With PBEsol, we obtain for Sb on the Si site (Sb_Si) (site 3 of 4) in Ti₃LaSi₄ (space group Pm) (25% Sb) a density of states within about 0.4 eV of the Fermi level of 0.649 states/eV per atom. With PBE, we obtain for Al on the Si site (Al_Si) (site 6 of 7) in ordered Ge₀.₃Si₀.₇ (space group Cm) (1 in 21) (remark: doubtful) a substitution energy of 0.6 eV. Calculations on the B27 titanium monosilicide(100) surface (13.1 Å film) with PBEsol (remark: doubtful: it includes the strain energy of another functional's geometry) yield a surface energy of 2.6 J/m². Calculations on the α-vanadia(010) surface (5.8 Å film) with PBEsol yield a surface energy of 0.7 J/m². With PBE, we obtain for CrWGe₂Si₂ (space group Amm2) a lattice constant a of 4.570 Å, a lattice constant b of 4.573 Å, a lattice constant c of 7.959 Å, a density of 8.730 g/cm³, a mean distance to the nearest neighbour of 2.590 Å and a shortest distance between two atoms of 2.563 Å. With PBEsol, we obtain for a neutral missing Te atom (v_Te) (site 1 of 3) in ordered ZnSe₀.₅Te₀.₅ (space group Pm) (24-atom cell) a mean outward shift of the defect site's first shell of neighbours of -0.319 Å and a largest shift of a host atom of 0.762 Å. Calculations on Cu substituting for Fe in FePtNi6 (space group Fm-3m) (1 in 4) with LDA (VWN) yield a density of states within about 0.4 eV of the Fermi level of 1.219 states/eV per atom, a spin polarisation near the Fermi level of -49.52 %, a net spin moment of the cell of 24.62 μB and a largest spin moment on one atom of 2.920 μB. Calculations on Nb substituting for W in TaWS4 (space group P-6m2) (1 in 4) with PBE (remark: doubtful: it includes the strain energy of another functional's geometry) yield a substitution energy of -0.9 eV.